Calculated properties

formula	space group	system	method	remark	result
CaAu2	Imma, no. 74	r2SCAN-relaxed structure, a < b < c	r²SCAN with spin–orbit coupling + Boltzmann transport with a constant mean free path	the same calculation in r2SCAN missed its lab check	ordinary Hall coefficient for B ∥ a and ω_cτ ≪ 1 at 295 K (R_H < 0 for electrons) -5.87 ×10⁻¹⁰ m³/C; low-field Hall coefficient R_0 for H ∥ b at T = 295 K -2.11 ×10⁻¹⁰ m³/C; ordinary part of the weak-field Hall coefficient at 295 K for H//c (R_H < 0 if electron-like) -3.21 ×10⁻¹⁰ m³/C; ordinary ⟨R_H⟩ (295 K, B → 0, orientation average) -3.73 ×10⁻¹⁰ m³/C
L12 LiAu3	-	after r2SCAN structural relaxation	PBEsol + Boltzmann transport with a constant relaxation time	the same calculation in r2SCAN missed its lab check on Hall coefficients for a constant mean free path; the mean Hall coefficient's sign depends on the scattering that is assumed	ordinary R_H (295 K, B → 0) 0.751 ×10⁻¹⁰ m³/C
L12 LuPd3	-	after r2SCAN structural relaxation	r²SCAN + Boltzmann transport with a constant mean free path	this method missed its lab check	ordinary R_H (295 K, B → 0) 3.12 ×10⁻¹⁰ m³/C
HfPtAl	P-62m	r2SCAN structure	HSE06 + Boltzmann transport with a constant relaxation time	the same calculation in r2SCAN missed its lab check on Hall coefficients for a constant mean free path; so anisotropic that a polycrystal's value can lie far from the mean	ordinary Hall coefficient for B ∥ a and ω_cτ ≪ 1 at 295 K (R_H < 0 for electrons) 5.90 ×10⁻¹⁰ m³/C; ordinary part of the weak-field Hall coefficient at 295 K for H//c (R_H < 0 if electron-like) 12.0 ×10⁻¹⁰ m³/C; ordinary ⟨R_H⟩ (295 K, B → 0, orientation average) 7.95 ×10⁻¹⁰ m³/C
La4RuCd	F-43m	r2SCAN structure	r²SCAN + Boltzmann transport with a constant relaxation time	this method missed its lab check on Hall coefficients for a constant mean free path	ordinary R_H (295 K, B → 0) -13.6 ×10⁻¹⁰ m³/C
Ni2AuSn4	R-3m, no. 166	after r2SCAN structural relaxation	LAK + Boltzmann transport with a constant mean free path	the same calculation in r2SCAN missed its lab check; the mean Hall coefficient's sign depends on the scattering that is assumed; so anisotropic that a polycrystal's value can lie far from the mean	ordinary Hall coefficient for B ∥ a and ω_cτ ≪ 1 at 295 K (R_H < 0 for electrons) -0.290 ×10⁻¹⁰ m³/C; ordinary part of the weak-field Hall coefficient at 295 K for H//c (R_H < 0 if electron-like) 1.41 ×10⁻¹⁰ m³/C; ordinary ⟨R_H⟩ (295 K, B → 0, orientation average) 0.277 ×10⁻¹⁰ m³/C
LaMgCu2	P6_3/mmc, no. 194	after r2SCAN structural relaxation	r²SCAN with spin–orbit coupling + Boltzmann transport with a constant relaxation time	the same calculation in r2SCAN missed its lab check on Hall coefficients for a constant mean free path; so anisotropic that a polycrystal's value can lie far from the mean	ordinary Hall coefficient for B ∥ a and ω_cτ ≪ 1 at 295 K (R_H < 0 for electrons) 2.06 ×10⁻¹⁰ m³/C; ordinary part of the weak-field Hall coefficient at 295 K for H//c (R_H < 0 if electron-like) 1.55 ×10⁻¹⁰ m³/C; ordinary ⟨R_H⟩ (295 K, B → 0, orientation average) 1.89 ×10⁻¹⁰ m³/C
SrHgSn	P6_3mc, no. 186	after r2SCAN structural relaxation	r²SCAN + Boltzmann transport with a constant relaxation time	this method missed its lab check on Hall coefficients for a constant mean free path; its Fermi surface is small, so slight doping could change this greatly	ordinary Hall coefficient for B ∥ a and ω_cτ ≪ 1 at 295 K (R_H < 0 for electrons) -17.9 ×10⁻¹⁰ m³/C; ordinary part of the weak-field Hall coefficient at 295 K for H//c (R_H < 0 if electron-like) -228 ×10⁻¹⁰ m³/C; ordinary ⟨R_H⟩ (295 K, B → 0, orientation average) -87.8 ×10⁻¹⁰ m³/C